Calculated properties

Task: estimate the PET-OMAD-S (machine-learned potential) result for Tl7InTe4 (P3m1).
Answer: incompressibility 22 GPa